Calculated properties

r²SCANh run on In16Ga15Ge2P31 (space group R3m) finished: net magnetization = 0.0 μ_B/atom
r2SCAN run on tetragonal Al8Co8Sr2Na (space group P4/mmm, #123) finished: max. atomic moment = 0.78 μ_B, μ_0M_s = 0.00 T, absolute spin polarisation at the Fermi level = 0.00 %, E(lowest non-FM order) − E(FM) = -13 meV per magnetic atom
r2SCAN run on BaLu2O4 (space group Pnma) finished: G = 71 GPa, tensile modulus = 181 GPa
r2SCAN run on orthorhombic InScCu2Ba3O5Te2 (space group Cmce, #64), (1 3 1) surface (remark: perhaps lowered by a distortion) finished: surface energy per unit area = 0.7 J/m²
PBEsol run on δ′-dititanium nitride (space group I4_1/amd, #141), neutral vacancy on the N sublattice (V_N) finished: change in net magnetic moment per vacancy = 0.00 μ_B
r2SCAN run on rhombohedral Cu3RhMg2 (space group R-3m, #166) finished: mass per unit volume = 6.56 g/cm³, energy relative to competing phases = 14 meV/atom, atomization energy per atom = 3.64 eV per atom, DOS at the Fermi level = 0.41 per eV per atom
HSE06 run on ScNaSi2O6 pyroxene finished: computed E_g (direct) = 7.25 eV
PBEsol run on rhombohedral NiMo3Ge4 (space group R3, #146) finished: bulk modulus = 191 GPa
r²SCAN+rVV10 run on cubic RbF (rubidium fluoride) (space group Pm-3m, #221) finished: E_f = -2.9 eV per atom; vs experiment: RbF (Fm-3m): formation enthalpy -133.23 kcal/mol (298 K)
r2SCAN run on MgAl3SnN5 (space group I-4), (101) surface (remark: may be polar) finished: surface energy per unit area = 2.4 J/m²
PBEsol run on AgFe2SnSe6 (space group P-1) finished: mass per unit volume = 7.38 g/cm³, DOS at the Fermi level = 0.37 per eV per atom
r2SCAN run on CoAl3 (space group P63/mmc), (10-12) surface, no spin finished: surface energy per unit area = 1.6 J/m²
r2SCAN run on hexagonal Mo3N4 (space group P6_3/m, #176), (10-10) surface finished: surface energy per unit area = 1.6 J/m²
r2SCAN run on rhombohedral Zr6Tb6N11 (space group R-3m, #166) (remark: 4f moments left out; the magnetic order is undecided) finished: net magnetization = 0.0 μ_B/atom
r²SCAN+D4 run on trigonal GeSbBr (space group P-3m1, #164) finished: mass per unit volume = 4.64 g/cm³, energy relative to competing phases = 113 meV/atom
DD-r²SCANH with spin-orbit coupling run on monoclinic HfPbO4 (space group P2/c, #13) finished: DD-r²SCANH E_g(min. direct) − E_g(fundamental) = 0.14 eV
HSE06 run on beta-calcium metasilicate (space group P-1, #2) finished: computed energy band gap = 6.7 eV
r2SCAN run on rhombohedral ZrRbAsSe (space group R3m, #160), elements: metals finished: formation energy E_f of the most favorable swap defect between two different elements = 4.34 eV
r2SCAN run on monoclinic RhSm3Te2 (space group C2/m, #12) finished: G = 28 GPa, tensile modulus = 74 GPa
r2SCAN run on tetragonal W2TiB4 (space group P4_2/mmc, #131), (1 1 0) surface finished: surface energy per unit area = 2.7 J/m²
r²SCAN+U run on triclinic Mo2W4Y5O26 (space group P-1, #2) (remark: the magnetic order is undecided) finished: max. atomic moment = 0.67 μ_B, μ_0M_s = 0.02 T, E(lowest non-FM order) − E(FM) = 0.0 meV per magnetic atom
r²SCAN+rVV10 run on KLiAgSbS4 (space group I-4) finished: G = 14 GPa, tensile modulus = 37 GPa
r²SCAN+U+rVV10 run on triclinic CrNaF6 (space group P-1, #2) finished: mass per unit volume = 3.08 g/cm³
RPBE run on TiCuSi (space group P-62m), (11-21) surface finished: H adsorption energy (RPBE) = -0.78 eV